amorphous InGaO_x (In/Ga = 1/5), O atom (neighbours Ga at 1.81 Å (which has 4 O), Ga at 1.82 Å (4 O)), defect-free, quenched sample 8, 1 eV broadening, energy scale calibrated to ZnO's measured peak
functional: LAK with a full core hole on r²SCAN geometries
remark: not checked against measurements; a learned potential made the glass
maximum cross-section σ<sub>max</sub> of the 1st of 5 O K-edge absorption peaks: 0.96 Mb
cross section at the 2nd of 5 maxima in the O K-edge NEXAFS: 0.74 Mb
O K-edge XANES intensity at the top of peak 3 of 5 (as a cross section): 0.61 Mb
O K-edge NEXAFS peak height (absolute cross section, 4th of 5 peaks): 0.53 Mb
O K-edge NEXAFS peak height (absolute cross section, 5th of 5 peaks): 0.50 Mb

amorphous GaZnO_x (Ga/Zn = 1/2), O atom (neighbours Ga at 1.83 Å (which has 4 O), Ga at 1.87 Å (4 O), Zn at 2.03 Å (4 O)), defect-free, quenched sample 6, 1 eV broadening, energy scale calibrated to ZnO's measured peak
functional: r²SCAN with half a core hole
remark: not checked against measurements; a learned potential made the glass
maximum cross-section σ<sub>max</sub> of the 1st of 2 O K-edge absorption peaks: 1.39 Mb
cross section at the 2nd of 2 maxima in the O K-edge NEXAFS: 0.51 Mb

amorphous In-Zn oxide (In:Zn = 5:1), O atom (neighbours In at 2.09 Å (which has 5 O), In at 2.13 Å (5 O), In at 2.20 Å (6 O), In at 2.28 Å (5 O)), defect-free, quenched sample 2, 1 eV broadening, energy scale calibrated to ZnO's measured peak
functional: r²SCAN with half a core hole
remark: not checked against measurements; a learned potential made the glass
maximum cross-section σ<sub>max</sub> of the 1st of 2 O K-edge absorption peaks: 1.18 Mb
cross section at the 2nd of 2 maxima in the O K-edge NEXAFS: 1.03 Mb

amorphous In-Ga oxide (In:Ga = 1:2), O atom (neighbours Ga at 1.91 Å (which has 5 O), In at 2.07 Å (5 O), In at 2.15 Å (7 O)), defect-free, quenched sample 3, 1 eV broadening, energy scale calibrated to ZnO's measured peak
functional: r²SCAN with half a core hole
remark: not checked against measurements; a learned potential made the glass
maximum cross-section σ<sub>max</sub> of the 1st of 3 O K-edge absorption peaks: 0.92 Mb
cross section at the 2nd of 3 maxima in the O K-edge NEXAFS: 0.85 Mb
O K-edge XANES intensity at the top of peak 3 of 3 (as a cross section): 0.87 Mb

low-density non-crystalline InGaZnO<sub>4</sub> (mass density 5.53 g/cm³), O atom (of a hydroxyl; neighbours Zn at 1.98 Å (which has 4 O), In at 2.15 Å (5 O), In at 2.49 Å (6 O); H at 1.020 Å; 1.02 Å from the defect) at interstitial H (charge +1; as a hydroxyl; nearest metals Zn at 2.3 Å, Ga at 2.5 Å, In at 2.6 Å, Zn at 2.8 Å and In at 2.9 Å), 1 eV broadening, energy scale calibrated to ZnO's measured peak
functional: LAK with a full core hole on r²SCAN geometries
remark: not checked against measurements; a learned potential made the glass
maximum cross-section σ<sub>max</sub> of the 1st of 3 O K-edge absorption peaks: 0.80 Mb
cross section at the 2nd of 3 maxima in the O K-edge NEXAFS: 1.05 Mb
O K-edge XANES intensity at the top of peak 3 of 3 (as a cross section): 1.09 Mb

amorphous 5:1:6 indium-gallium-zinc oxide, O atom (neighbours In at 2.05 Å (which has 5 O), In at 2.07 Å (6 O), In at 2.08 Å (5 O)), defect-free, quenched sample 5, 1 eV broadening, energy scale calibrated to ZnO's measured peak
functional: r²SCAN with half a core hole
remark: not checked against measurements; a learned potential made the glass
maximum cross-section σ<sub>max</sub> of the 1st of 4 O K-edge absorption peaks: 0.87 Mb
cross section at the 2nd of 4 maxima in the O K-edge NEXAFS: 0.86 Mb
O K-edge XANES intensity at the top of peak 3 of 4 (as a cross section): 0.77 Mb
O K-edge NEXAFS peak height (absolute cross section, 4th of 4 peaks): 0.84 Mb

amorphous Ga-Zn oxide (Ga:Zn = 1:1), O atom (neighbours Ga at 1.81 Å (which has 4 O), Ga at 1.93 Å (5 O), Zn at 1.94 Å (4 O)), defect-free, quenched sample 2, 1 eV broadening, energy scale calibrated to ZnO's measured peak
functional: r²SCAN with a full core hole
remark: not checked against measurements; a learned potential made the glass
maximum cross-section σ<sub>max</sub> of the 1st of 2 O K-edge absorption peaks: 1.03 Mb
cross section at the 2nd of 2 maxima in the O K-edge NEXAFS: 0.85 Mb

amorphous In-Ga oxide (In:Ga = 2:1), O atom (neighbours Ga at 1.84 Å (which has 5 O), In at 2.10 Å (5 O), In at 2.52 Å (7 O), In at 2.57 Å (6 O)), defect-free, quenched sample 4, 1 eV broadening, energy scale calibrated to ZnO's measured peak
functional: r²SCAN with a full core hole
remark: not checked against measurements; a learned potential made the glass
maximum cross-section σ<sub>max</sub> of the 1st of 3 O K-edge absorption peaks: 1.08 Mb
cross section at the 2nd of 3 maxima in the O K-edge NEXAFS: 0.89 Mb
O K-edge XANES intensity at the top of peak 3 of 3 (as a cross section): 0.53 Mb

amorphous 2:1:3 indium-gallium-zinc oxide, O atom (of a hydroxyl; neighbours Zn at 1.89 Å (which has 4 O), Zn at 2.04 Å (5 O), In at 2.30 Å (6 O); H at 0.970 Å; 0.97 Å from the defect) at interstitial H (charge +1; as a hydroxyl; nearest metals Zn at 2.3 Å, Zn at 2.4 Å, Ga at 2.5 Å, In at 2.9 Å and In at 2.9 Å), 1 eV broadening, energy scale calibrated to ZnO's measured peak
functional: r²SCAN with a full core hole
remark: not checked against measurements; a learned potential made the glass
maximum cross-section σ<sub>max</sub> of the 1st of 3 O K-edge absorption peaks: 1.42 Mb
cross section at the 2nd of 3 maxima in the O K-edge NEXAFS: 0.88 Mb
O K-edge XANES intensity at the top of peak 3 of 3 (as a cross section): 0.67 Mb

amorphous Ga-Zn oxide (Ga:Zn = 5:1), O atom (neighbours Ga at 1.85 Å (which has 4 O), Ga at 1.85 Å (4 O), Zn at 1.99 Å (5 O)), defect-free, quenched sample 6, 1 eV broadening, energy scale calibrated to ZnO's measured peak
functional: LAK with a full core hole on r²SCAN geometries
remark: not checked against measurements; a learned potential made the glass
maximum cross-section σ<sub>max</sub> of the 1st of 3 O K-edge absorption peaks: 1.00 Mb
cross section at the 2nd of 3 maxima in the O K-edge NEXAFS: 0.99 Mb
O K-edge XANES intensity at the top of peak 3 of 3 (as a cross section): 0.43 Mb

amorphous 1:3:2 indium-gallium-zinc oxide, O atom (neighbours Zn at 1.87 Å (which has 4 O), Zn at 1.97 Å (4 O), In at 2.03 Å (5 O); 3.18 Å from the defect) at an O vacancy (charge +2; the missing O was bonded to 2 In and 2 Zn; nearest metals In at 2.0 Å, In at 2.2 Å, Zn at 2.7 Å, Zn at 3.2 Å and Zn at 3.7 Å), 1 eV broadening, energy scale calibrated to ZnO's measured peak
functional: LAK with a full core hole on r²SCAN geometries
remark: not checked against measurements; a learned potential made the glass
maximum cross-section σ<sub>max</sub> of the 1st of 4 O K-edge absorption peaks: 0.93 Mb
cross section at the 2nd of 4 maxima in the O K-edge NEXAFS: 0.80 Mb
O K-edge XANES intensity at the top of peak 3 of 4 (as a cross section): 0.38 Mb
O K-edge NEXAFS peak height (absolute cross section, 4th of 4 peaks): 0.40 Mb

amorphous In-Ga-Zn oxide (In:Ga:Zn = 3:2:1), O atom (neighbours Ga at 1.87 Å (which has 4 O), Zn at 1.95 Å (4 O), In at 2.07 Å (4 O); 3.2 Å from the defect) at an O vacancy (charge +2; the missing O was bonded to 1 In and 2 Ga; nearest metals In at 1.9 Å, Ga at 2.2 Å, Ga at 2.7 Å, Ga at 3.4 Å and Ga at 3.5 Å), 1 eV broadening, energy scale calibrated to ZnO's measured peak
functional: r²SCAN with a full core hole
remark: not checked against measurements; a learned potential made the glass; includes a lasting rearrangement of the glass
maximum cross-section σ<sub>max</sub> of the 1st of 2 O K-edge absorption peaks: 1.40 Mb
cross section at the 2nd of 2 maxima in the O K-edge NEXAFS: 0.45 Mb

amorphous InGaO_x (In/Ga = 3/1), O atom (of a hydroxyl; neighbours Ga at 2.08 Å (which has 6 O), In at 2.14 Å (5 O), Ga at 2.16 Å (5 O); H at 0.992 Å; 0.99 Å from the defect) at interstitial H (charge +1; as a hydroxyl; nearest metals In at 2.6 Å, Ga at 2.6 Å, Ga at 2.7 Å, In at 2.9 Å and In at 2.9 Å), 1 eV broadening, energy scale calibrated to ZnO's measured peak
functional: r²SCAN with half a core hole
remark: not checked against measurements; a learned potential made the glass
maximum cross-section σ<sub>max</sub> of the 1st of 4 O K-edge absorption peaks: 1.00 Mb
cross section at the 2nd of 4 maxima in the O K-edge NEXAFS: 1.12 Mb
O K-edge XANES intensity at the top of peak 3 of 4 (as a cross section): 1.47 Mb
O K-edge NEXAFS peak height (absolute cross section, 4th of 4 peaks): 0.59 Mb

amorphous 2:3:1 indium-gallium-zinc oxide, O atom (neighbours Ga at 1.84 Å (which has 4 O), Ga at 1.89 Å (5 O), Zn at 1.94 Å (4 O)), defect-free, quenched sample 3, 1 eV broadening, energy scale calibrated to ZnO's measured peak
functional: r²SCAN with half a core hole
remark: not checked against measurements; a learned potential made the glass
maximum cross-section σ<sub>max</sub> of the 1st of 3 O K-edge absorption peaks: 1.47 Mb
cross section at the 2nd of 3 maxima in the O K-edge NEXAFS: 0.76 Mb
O K-edge XANES intensity at the top of peak 3 of 3 (as a cross section): 0.53 Mb

amorphous In-Zn oxide (In:Zn = 1:5), O atom (neighbours Zn at 1.94 Å (which has 3 O), Zn at 1.98 Å (4 O), Zn at 2.05 Å (4 O), Zn at 2.25 Å (3 O); 2.91 Å from the defect) at an O vacancy (charge 0; the missing O was bonded to 1 In and 3 Zn; nearest metals Zn at 1.5 Å, Zn at 2.0 Å, Zn at 2.4 Å, In at 2.5 Å and Zn at 3.1 Å), 1 eV broadening, energy scale calibrated to ZnO's measured peak
functional: r²SCAN with a full core hole
remark: not checked against measurements; a learned potential made the glass
maximum cross-section σ<sub>max</sub> of the 1st of 2 O K-edge absorption peaks: 0.96 Mb
cross section at the 2nd of 2 maxima in the O K-edge NEXAFS: 1.19 Mb

amorphous InZnO_x (In/Zn = 2/1), O atom (neighbours In at 2.09 Å (which has 5 O), In at 2.10 Å (5 O), Zn at 2.11 Å (5 O), In at 2.20 Å (5 O)), defect-free, quenched sample 3, 1 eV broadening, energy scale calibrated to ZnO's measured peak
functional: LAK with a full core hole on r²SCAN geometries
remark: not checked against measurements; a learned potential made the glass
maximum cross-section σ<sub>max</sub> of the 1st of 3 O K-edge absorption peaks: 0.88 Mb
cross section at the 2nd of 3 maxima in the O K-edge NEXAFS: 1.10 Mb
O K-edge XANES intensity at the top of peak 3 of 3 (as a cross section): 0.40 Mb

amorphous GaZnO_x (Ga/Zn = 1/5), O atom (neighbours Ga at 1.92 Å (which has 4 O), Zn at 1.93 Å (4 O), Zn at 2.10 Å (4 O), Zn at 2.13 Å (4 O)), defect-free, quenched sample 5, 1 eV broadening, energy scale calibrated to ZnO's measured peak
functional: r²SCAN with half a core hole
remark: not checked against measurements; a learned potential made the glass
maximum cross-section σ<sub>max</sub> of the 1st of 2 O K-edge absorption peaks: 1.14 Mb
cross section at the 2nd of 2 maxima in the O K-edge NEXAFS: 0.67 Mb

amorphous 2:2:1 indium-gallium-zinc oxide, O atom (of a hydroxyl; neighbours In at 2.16 Å (which has 5 O), In at 2.24 Å (6 O), In at 2.30 Å (6 O); H at 1.020 Å; 1.02 Å from the defect) at interstitial H (charge +1; as a hydroxyl; nearest metals In at 2.3 Å, In at 2.6 Å, In at 2.7 Å, In at 2.7 Å and Ga at 3.0 Å), 1 eV broadening, energy scale calibrated to ZnO's measured peak
functional: r²SCAN with half a core hole
remark: not checked against measurements; a learned potential made the glass; includes a lasting rearrangement of the glass
maximum cross-section σ<sub>max</sub> of the 1st of 3 O K-edge absorption peaks: 1.08 Mb
cross section at the 2nd of 3 maxima in the O K-edge NEXAFS: 1.40 Mb
O K-edge XANES intensity at the top of peak 3 of 3 (as a cross section): 0.52 Mb

amorphous In-Zn oxide (In:Zn = 1:3), O atom (of a hydroxyl; neighbours In at 2.10 Å (which has 6 O), In at 2.20 Å (5 O), In at 2.32 Å (6 O); H at 0.973 Å; 0.97 Å from the defect) at interstitial H (charge +1; as a hydroxyl; nearest metals Zn at 2.3 Å, In at 2.5 Å, In at 2.5 Å, In at 2.7 Å and In at 2.8 Å), 1 eV broadening, energy scale calibrated to ZnO's measured peak
functional: LAK with a full core hole on r²SCAN geometries
remark: not checked against measurements; a learned potential made the glass
maximum cross-section σ<sub>max</sub> of the 1st of 2 O K-edge absorption peaks: 1.23 Mb
cross section at the 2nd of 2 maxima in the O K-edge NEXAFS: 1.14 Mb

amorphous InGaO_x (In/Ga = 1/1), O atom (neighbours Ga at 2.00 Å (which has 5 O), In at 2.09 Å (5 O), In at 2.13 Å (6 O)), defect-free, quenched sample 7, 1 eV broadening, energy scale calibrated to ZnO's measured peak
functional: LAK with a full core hole on r²SCAN geometries
remark: not checked against measurements; a learned potential made the glass
maximum cross-section σ<sub>max</sub> of the 1st of 2 O K-edge absorption peaks: 1.02 Mb
cross section at the 2nd of 2 maxima in the O K-edge NEXAFS: 0.70 Mb

amorphous In-Ga-Zn oxide (In:Ga:Zn = 1:3:6), O atom (neighbours Ga at 1.82 Å (which has 4 O), Zn at 1.98 Å (4 O), In at 2.06 Å (4 O)), defect-free, quenched sample 7, 1 eV broadening, energy scale calibrated to ZnO's measured peak
functional: r²SCAN with half a core hole
remark: not checked against measurements; a learned potential made the glass
oxygen K-shell absorption cross-section σ at the spectrum's only peak: 1.26 Mb

amorphous In-Ga-Zn oxide (In:Ga:Zn = 2:1:2), O atom (of a hydroxyl; neighbours Ga at 1.96 Å (which has 5 O), In at 2.26 Å (6 O), In at 2.26 Å (6 O); H at 1.004 Å; 1.0 Å from the defect) at interstitial H (charge +1; as a hydroxyl; nearest metals Ga at 2.5 Å, Ga at 2.5 Å, Zn at 2.6 Å, In at 2.7 Å and In at 2.7 Å), 1 eV broadening, energy scale calibrated to ZnO's measured peak
functional: r²SCAN with half a core hole
remark: not checked against measurements; a learned potential made the glass; includes a lasting rearrangement of the glass
maximum cross-section σ<sub>max</sub> of the 1st of 2 O K-edge absorption peaks: 0.79 Mb
cross section at the 2nd of 2 maxima in the O K-edge NEXAFS: 1.67 Mb

amorphous 1:4:1 indium-gallium-zinc oxide, O atom (of a hydroxyl; neighbours Ga at 1.93 Å (which has 4 O), In at 2.21 Å (5 O); H at 0.974 Å; 0.97 Å from the defect) at interstitial H (charge +1; as a hydroxyl; nearest metals Ga at 2.4 Å, Ga at 2.6 Å, In at 2.6 Å, Zn at 2.8 Å and In at 3.3 Å), 1 eV broadening, energy scale calibrated to ZnO's measured peak
functional: LAK with a full core hole on r²SCAN geometries
remark: not checked against measurements; a learned potential made the glass; includes a lasting rearrangement of the glass
oxygen K-shell absorption cross-section σ at the spectrum's only peak: 1.45 Mb

amorphous 1:1:4 indium-gallium-zinc oxide, O atom (neighbours Ga at 1.84 Å (which has 4 O), Ga at 1.88 Å (5 O), Zn at 2.02 Å (5 O), Zn at 2.25 Å (5 O)), defect-free, quenched sample 6, 1 eV broadening, energy scale calibrated to ZnO's measured peak
functional: LAK with a full core hole on r²SCAN geometries
remark: not checked against measurements; a learned potential made the glass
maximum cross-section σ<sub>max</sub> of the 1st of 2 O K-edge absorption peaks: 0.95 Mb
cross section at the 2nd of 2 maxima in the O K-edge NEXAFS: 0.77 Mb

amorphous 4:1:1 indium-gallium-zinc oxide, O atom (neighbours Ga at 1.92 Å (which has 4 O), In at 2.13 Å (6 O), In at 2.30 Å (6 O), In at 2.34 Å (6 O)), defect-free, quenched sample 6, 1 eV broadening, energy scale calibrated to ZnO's measured peak
functional: r²SCAN with a full core hole
remark: not checked against measurements; a learned potential made the glass
maximum cross-section σ<sub>max</sub> of the 1st of 2 O K-edge absorption peaks: 1.33 Mb
cross section at the 2nd of 2 maxima in the O K-edge NEXAFS: 0.88 Mb

amorphous 3:1:2 indium-gallium-zinc oxide, O atom (neighbours Ga at 1.90 Å (which has 5 O), Zn at 1.99 Å (4 O), Zn at 2.08 Å (5 O), In at 2.48 Å (6 O)), defect-free, quenched sample 5, 1 eV broadening, energy scale calibrated to ZnO's measured peak
functional: r²SCAN with a full core hole
remark: not checked against measurements; a learned potential made the glass
maximum cross-section σ<sub>max</sub> of the 1st of 2 O K-edge absorption peaks: 1.27 Mb
cross section at the 2nd of 2 maxima in the O K-edge NEXAFS: 0.75 Mb

amorphous 1:1:2 indium-gallium-zinc oxide, O atom (neighbours Ga at 1.79 Å (which has 4 O), Zn at 1.97 Å (4 O), In at 2.06 Å (5 O); 2.7 Å from the defect) at an O vacancy (charge +2; the missing O was bonded to 2 Ga and 1 Zn; nearest metals Zn at 2.6 Å, Ga at 2.9 Å, Ga at 3.0 Å, Zn at 3.1 Å and Zn at 3.2 Å), 1 eV broadening, energy scale calibrated to ZnO's measured peak
functional: LAK with a full core hole on r²SCAN geometries
remark: not checked against measurements; a learned potential made the glass; includes a lasting rearrangement of the glass
maximum cross-section σ<sub>max</sub> of the 1st of 3 O K-edge absorption peaks: 1.00 Mb
cross section at the 2nd of 3 maxima in the O K-edge NEXAFS: 0.36 Mb
O K-edge XANES intensity at the top of peak 3 of 3 (as a cross section): 0.44 Mb

amorphous 2:1:1 indium-gallium-zinc oxide, O atom (neighbours Ga at 1.86 Å (which has 4 O), Zn at 1.92 Å (4 O), In at 2.14 Å (6 O)), defect-free, quenched sample 6, 1 eV broadening, energy scale calibrated to ZnO's measured peak
functional: r²SCAN with a full core hole
remark: not checked against measurements; a learned potential made the glass
maximum cross-section σ<sub>max</sub> of the 1st of 3 O K-edge absorption peaks: 0.88 Mb
cross section at the 2nd of 3 maxima in the O K-edge NEXAFS: 0.93 Mb
O K-edge XANES intensity at the top of peak 3 of 3 (as a cross section): 0.94 Mb